An O atom (neighbours Ga at 1.86 Å (which has 4 O), Zn at 2.02 Å (4 O), Zn at 2.08 Å (4 O), Zn at 2.17 Å (4 O); 2.56 Å from the defect) at an O vacancy (charge +2; the missing O was bonded to 1 In and 2 Ga; nearest metals Ga at 2.4 Å, Zn at 2.7 Å, Ga at 2.7 Å, In at 2.8 Å and Zn at 2.8 Å) in InGaZnO4 quenched into the amorphous state at 3 K ps⁻¹ was studied in HSE06 on r2SCAN geometries (remark: such values missed their lab check; a learned potential made the glass), where its ¹⁷O C_Q equals 3.20 MHz and its quadrupole asymmetry parameter η equals 0.70.